Calculated properties

Calculations on Ca5Pt4 [C2/m, monoclinic] (+1.5% isotropic strain within the (001) plane) with DFT (PBEsol) yield a strain energy of 2.518 meV/atom and a direction-averaged in-plane stress σ_ip (positive for tension) of 1.197 GPa.

Calculations on Mn3Rh [P-4m2] (+3.6% shear strain between [001] and [110]) with MACE-MPA-0 (machine-learned potential) (remark: doubtful) yield a strain energy of 6.733 meV/atom and a shearing stress (τ) of 4.690 GPa.

With PET-OMat-S (machine-learned potential), we obtain for Eu2H3Cl [P-3m1, trigonal] (biaxially strained by +2.4% in the (0001) plane, cell otherwise fixed) a strain energy of 6.252 meV/atom and a direction-averaged in-plane stress σ_ip (positive for tension) of 2.504 GPa.

With GFN1-xTB (tight binding), we obtain for Pd7Cd [Fm-3m] (+2.4% biaxial strain in the (110) plane, other dimensions held) a strain energy of 15.17 meV/atom and a direction-averaged in-plane stress σ_ip (positive for tension) of 5.552 GPa.

Calculations on TiWN2 [P3m1] (+1.6% uniaxial strain along [1-100]) with MACE-MPA-0 (machine-learned potential) (remark: doubtful: it relaxed to a cell whose proportions differ from the given one's by over 8%) yield a strain energy of -1.462 meV/atom and an axial stress under uniaxial loading (tensile positive) of -1.261 GPa.

With DFT (LDA), we obtain for Pd6NiBi [P4/mmm, tetragonal] (uniaxial strain ∥ [001]: -1%) a strain energy of 0.060 meV/atom and an axial stress under uniaxial loading (tensile positive) of -0.453 GPa.

With EAM (force field), we obtain for Fe3CoPtNi7 [Pmmm] (-0.5% biaxial strain in the (001) plane) a strain energy of 0.249 meV/atom and a direction-averaged in-plane stress σ_ip (positive for tension) of -0.722 GPa.

With DFT (PBEsol), we obtain for NaB6C [Amm2, orthorhombic] (+2% isotropic strain within the (001) plane) a strain energy of 8.566 meV/atom and a direction-averaged in-plane stress σ_ip (positive for tension) of 8.449 GPa.

With EAM (force field), we obtain for Ti2Fe3Al [P4/mmm] (+3% uniaxial strain along [001], other dimensions held) a strain energy of 4.260 meV/atom and an axial stress under uniaxial loading (tensile positive) of 3.075 GPa.

With PET-OMAD-S (machine-learned potential), we obtain for TeSe3O [P1, triclinic] (uniaxial strain ∥ [010]: +4.5%) a strain energy of 3.500 meV/atom and an axial stress under uniaxial loading (tensile positive) of 0.971 GPa.

With DFT (LDA), we obtain for cubic LaAlO3 [Pm-3m, cubic] (-2% isotropic strain within the (001) plane) a strain energy of 12.56 meV/atom and a direction-averaged in-plane stress σ_ip (positive for tension) of -9.592 GPa.

Calculations on Cd2Hg3S5 [R3m, rhombohedral] (uniaxial strain ∥ [1-100]: -1.2%) with DFT (r2SCAN) yield a strain energy of 0.555 meV/atom and an axial stress under uniaxial loading (tensile positive) of -0.520 GPa.

Calculations on Fe3Ir [P63/mmc, hexagonal] (-1.5% isotropic strain within the (0001) plane) with DFT (r2SCAN) (remark: doubtful) yield a strain energy of 11.95 meV/atom.

With PET-OMat-S (machine-learned potential), we obtain for RbUO3Cl [P21/m, monoclinic] (uniaxial strain ∥ [100]: +2%) a strain energy of 1.027 meV/atom and an axial stress under uniaxial loading (tensile positive) of 0.778 GPa.

Calculations on Sr4AuZn3 [Pmm2, orthorhombic] (-3% isotropic strain within the (001) plane) with DFT (r2SCAN) (remark: doubtful) yield a strain energy of 6.899 meV/atom.

With r2SCAN+rVV10, we obtain for MoW3Te8 [Imm2, orthorhombic] (+1% isotropic strain within the (010) plane) a strain energy of 2.429 meV/atom and a direction-averaged in-plane stress σ_ip (positive for tension) of 1.537 GPa.